Computed values

CsNbN$_{2}$ in I$\bar{4}$2d by DFT-PBE -> magnetization M 0.00 μ_B/atom